Within r2SCAN+rVV10 with HSE06 band edges, tetragonal CdSnAs2(101) grown on tetragonal InGaSb2(100) [zincblende (110)] is found to have a valence band discontinuity ΔEv (positive if higher in CdSnAs2) of -0.57 eV and a conduction band discontinuity ΔEc (positive if higher in CdSnAs2) of -0.49 eV.
Within r2SCAN+rVV10, R-3m Sb(0001) on Fm-3m K2S(111) is found to have a smallest cross-interface atomic separation of 3.45 angstrom and a dipole potential step across the interface of 1.35 eV.
Within r2SCAN+rVV10, tetragonal TeO2(101) deposited on cubic Pd(110) (remark: this method missed its lab check) is found to have an out-of-plane static permittivity of the film's bulk crystal of 21.9 and a bulk high-frequency dielectric constant of the film material along the film normal of 5.22.
Within r2SCAN+rVV10 with HSE06 band edges, tetragonal Ba2CaWO6(112) grown on monoclinic TiS3(001) is found to have a valence band discontinuity ΔEv (positive if higher in Ba2CaWO6) of -2.86 eV and a conduction band discontinuity ΔEc (positive if higher in Ba2CaWO6) of 0.30 eV.
cubic TiRu(111) on top of hexagonal Na3P(0001) was studied in r2SCAN+rVV10 with HSE06 band edges (remark: this method failed a lab check: a barrier's change between two metals on one substrate), where its n-type Schottky barrier equals -0.38 eV and its p-type Schottky barrier equals 1.54 eV.
monolayer WSe2 on Al(110) was studied in r2SCAN+rVV10 with HSE06 band edges (remark: this method failed a lab check: a barrier's change between two contacts, against spectra), where its n-type Schottky barrier equals 0.604 eV and its p-type Schottky barrier equals 1.146 eV.
Ag(001) on MgCO3(10−14) (calcite structure) was studied in r2SCAN+rVV10 with HSE06 band edges, where its n-type Schottky barrier equals 2.35 eV.
Within r2SCAN+rVV10 with HSE06 band edges, monoclinic In2Ge2O7(010) grown on trigonal SrMg2As2(0001) is found to have a valence band discontinuity ΔEv (positive if higher in In2Ge2O7) of -3.31 eV and a conduction band discontinuity ΔEc (positive if higher in In2Ge2O7) of -1.29 eV.
cubic VTc(100) deposited on TiO2(100) (P42/mnm) was studied in r2SCAN+rVV10, where its smallest cross-interface atomic separation equals 1.81 angstrom and its dipole potential step across the interface equals -1.46 eV.
Within r²SCAN, Ga3Ir on amorphous HfSiO4 (remark: a learned potential made the glass; this method failed a lab check: effective work function on HfO₂) is found to have an effective gate work function φm,eff of 4.264 eV.
Within r2SCAN+rVV10, rhombohedral ZnTiO3(10-14) deposited on cubic HfO2(110) is found to have an interfacial work of separation of 1.87 J/m2, a smallest cross-interface atomic separation of 1.82 angstrom and a dipole potential step across the interface of 1.09 eV.
orthorhombic FeB(110) deposited on orthorhombic Sr3As4(110) was studied in r2SCAN+rVV10, where its smallest cross-interface atomic separation equals 2.05 angstrom and its dipole potential step across the interface equals 2.54 eV.
the Au(111)/Y2SiO5(001) interface was studied in r2SCAN+rVV10 with HSE06 band edges, where its n-type Schottky barrier equals 4.24 eV.
the Bi(0001)/LaInO3(001) interface was studied in r2SCAN+rVV10 (remark: this method failed a lab check: a work of adhesion's change between two substrates), where its interfacial work of separation equals 0.46 J/m2, its adhesion energy Wad (capped at twice the metal's surface energy) equals 0.46 J/m2 and its Young's contact angle equals 62 °.
Tm on AlGaSb2(110) was studied in r2SCAN with HSE06 band edges (remark: this method failed a lab check: a barrier's change between two contacts on one III–V crystal; this method failed a lab check: a barrier's change between two nitrides or other such compounds on Si or Ge; 4f levels left out), where its n-type Schottky barrier equals 0.19 eV and its p-type Schottky barrier equals 0.66 eV.
Within dielectric-dependent PBE0, the 4H-SiC/amorphous Be0.6Ti0.4O1.4 interface (remark: a learned potential made the glass) is found to have a computed Eg (insulator) of 5.262 eV.
an ErBi/InGaAs2(001) Schottky junction was studied in r²SCAN, where its interfacial energy equals -0.50 J/m2.
Within r2SCAN+rVV10, cubic Pt(100) deposited on cubic Hg3S2Cl2(100) (remark: this method failed a lab check: work of separation) is found to have an interfacial work of separation of 2.15 J/m2.
a MoP/3C-SiC(110) Schottky junction was studied in r2SCAN with HSE06 band edges (remark: this method failed its lab check), where its n-type Schottky barrier equals 0.50 eV and its p-type Schottky barrier equals 1.72 eV.
I4/mmm Ba2ZrO4(001) on P4mm BaTiO3(100) was studied in r2SCAN+rVV10, where its interfacial work of separation equals 2.93 J/m2, its smallest cross-interface atomic separation equals 1.96 angstrom and its dipole potential step across the interface equals -3.40 eV.
tetragonal Hf3Si2(111) on top of tetragonal AgLaOS(103) was studied in r2SCAN+rVV10 with HSE06 band edges (remark: this method failed a lab check: a barrier's change between two metals on one substrate), where its n-type Schottky barrier equals 0.59 eV and its p-type Schottky barrier equals 1.80 eV.
the Pb(111)/B-terminated HfB2(0001) interface was studied in r2SCAN+rVV10, where its interfacial work of separation equals 2.17 J/m2, its adhesion energy Wad (capped at twice the metal's surface energy) equals 0.93 J/m2, its Young's contact angle equals 0 ° and its interfacial separation equals 2.37 angstrom.
PtZn on Si(111) was studied in r2SCAN with HSE06 band edges (remark: this method failed its lab check), where its n-type Schottky barrier equals 0.49 eV and its p-type Schottky barrier equals 0.63 eV.
V(110) on MgO(110) (rock salt structure) was studied in r2SCAN+rVV10 with HSE06 band edges, where its n-type Schottky barrier equals 2.28 eV.